In4GaP4Bi in R3m, biaxially strained by -1% in the (0001) plane by PBEsol -> cell volume per atom 26.2 Å^3/atom